Computed values

- anatase TiO$_{2}$ (101) (bulk I41/amd, free-standing slab, 6 cation layers), 1 La_Ti and 1 H_i in a bare 2×1 cell of 39 Å², dopants in the first cation layer: one-shot HSE06 on r2SCAN+rVV10 orbitals and geometries (remark: not checked against measurements; one-shot gaps come out too wide in this compound; the k-mesh can miss a band edge) E$_{EA}$ at the dopant-side face 1.97 eV, far-side electron affinity 4.26 eV, calculated bandgap energy (counting any surface states) 4.12 eV
- a free-standing (010) film of 6 cation layers cut from polar orthorhombic (Pmn21) HfO2, indexed on a 3.4 × 5.1 × 3.8 Å cell, with 1 H2O taken up on each face per 26 Å² cell: one-shot HSE06 on r2SCAN+rVV10 orbitals and geometries (remark: not checked against measurements; sensitive to the arrangement of H; the k-mesh can miss a band edge) χ (bulk CBM, two-surface average) 1.50 eV
- unsupported 6-cation-layer (010) slab cleaved from ferroelectric o-Hf$_{0.5}$Zr$_{0.5}$O$_{2}$ (Pca21), [001] polar axis, Hf and Zr on alternating atomic planes, H$_{2}$O adsorbed on both surfaces at 2 per 27 Å² each: one-shot HSE06 on r2SCAN+rVV10 orbitals and geometries (remark: not checked against measurements; sensitive to the arrangement of H; the k-mesh can miss a band edge) χ (bulk CBM, two-surface average) 2.17 eV
- a free-standing (011) film of 8 cation layers cut from polar orthorhombic (Pca21) ZrO2, polar axis c, with 3 HCl taken up on each face per 38 Å² cell: one-shot HSE06 on r2SCAN+rVV10 orbitals and geometries (remark: not checked against measurements; it may have no barrier to the lower form; sensitive to the arrangement of H; only metastable; the k-mesh can miss a band edge) depth of the bulk conduction band minimum below the vacuum level of the negative polar face 3.61 eV
- freestanding (110)-oriented rutile TiO$_{2}$ (P42/mnm) film 6 cation layers thick, p(2×1), clean surfaces, 2 substitutional N at O sites with 1 O vacancy per 38 Å² cell, dopants in the second cation layer from the surface: one-shot HSE06 on r2SCAN+rVV10 orbitals and geometries (remark: not checked against measurements; one-shot gaps come out too wide in this compound; the k-mesh can miss a band edge) E$_{EA}$ at the dopant-side face 3.80 eV, far-side electron affinity 4.82 eV, calculated bandgap energy (counting any surface states) 3.30 eV